DFT results

r²SCAN run on Ti2CGe MAX phase [P63/mmc], +0.5% biaxial strain in the (10-10) plane finished: ρ(300 K) = 19.1 micro-ohm cm; vs experiment: unstrained Ti2CGe (211 MAX phase, P63/mmc): resistivity = 30 μΩ cm (300 K)
PBEsol run on Sr2Zn2GeSn [P-6m2], on the lattice of Ba2Zn2GeSn finished: ρ(300 K) = 85.3 micro-ohm cm
r²SCAN run on ScW5 [Cmmm] finished: ρ(300 K) = 14.9 micro-ohm cm
PBEsol run on SrAuSi [P-6m2] finished: ρ(300 K) = 23.3 micro-ohm cm
r²SCAN run on HfPtPd2 [P4/mmm] finished: ρ(300 K) = 10.4 micro-ohm cm
PBEsol run on BaSrZn2SiGa [P3m1], in the BaSrZn2SiSn lattice finished: ρ(300 K) = 72.2 micro-ohm cm
PBEsol run on TaRu2Ti [Fm-3m] finished: ρ(300 K) = 34.9 micro-ohm cm
PBEsol run on Ga3N2As [I-4m2] (remark: doubtful) finished: ρ(300 K) = 102.4 micro-ohm cm
r²SCAN run on YAu2Al3 [P6/mmm] finished: ρ(300 K) = 14.8 micro-ohm cm
r²SCAN run on ScHfIrAg [F-43m], in the ScHfIrRh lattice finished: ρ(300 K) = 36.1 micro-ohm cm
PBEsol run on Zr2Nb2Pd [I4/mmm] finished: ρ(300 K) = 27.1 micro-ohm cm
PBEsol run on Lu [P63/mmc] finished: ρ(300 K) = 37.6 micro-ohm cm; vs experiment: resistivity = 59 μΩ cm (298 K)
PBEsol run on BaCaCuAl [R3m], on the lattice of BaCaCuGa finished: ρ(300 K) = 70.8 micro-ohm cm
r²SCAN run on Zr2AlC [R-3m] finished: ρ(300 K) = 24.1 micro-ohm cm
PBEsol run on Ti2AlN [P63/mmc] finished: ρ(300 K) = 18.0 micro-ohm cm; vs experiment: resistivity = 35.002 μΩ cm (MAX phase, polycrystal, conductivity of a pellet)
PBEsol run on SrScZn2Ga2 [P-3m1] finished: ρ(300 K) = 23.7 micro-ohm cm
r²SCAN run on YNi2In [P63/mmc] finished: ρ(300 K) = 22.6 micro-ohm cm
PBEsol run on SrLaAg2Si2 [P-3m1] finished: ρ(300 K) = 38.8 micro-ohm cm
PBEsol run on ZrVAg [P4/nmm] finished: ρ(300 K) = 38.4 micro-ohm cm
r²SCAN run on HfAuZnIn [F-43m] (remark: doubtful: two programs disagree under PBEsol) finished: ρ(300 K) = 54.4 micro-ohm cm
PBEsol run on Mg3Cu3In [R-3m] finished: ρ(300 K) = 7.9 micro-ohm cm
r²SCAN run on YSc3Pd4 [P4/mmm] finished: ρ(300 K) = 13.9 micro-ohm cm
r²SCAN run on Mg2Pd3Sn [P-3m1] finished: ρ(300 K) = 8.5 micro-ohm cm
PBEsol run on V2NbC2 [C2/c] finished: ρ(300 K) = 23.1 micro-ohm cm